LDA run on Sn2SiS4 in No. 14, antimony atom occupying a tin lattice site (3-fold site), 1 in 8 (remark: doubtful: it includes the strain energy of another functional's geometry) finished: substitution energy = 1.29 eV